First-principles data

Crystal & Symmetry & Case & Method & (PF/τ)_max (300 K) [×10¹⁰ W/(m K² s)] & (PF/τ)_max (600 K) [×10¹⁰ W/(m K² s)] & (PF/τ)_max (900 K) [×10¹⁰ W/(m K² s)] \\
\hline
CsGaHP₃O₁₀ & C2, no. 5 & mobile electrons & r²SCAN with spin–orbit coupling & 2.9 & 8.1 & 15 \\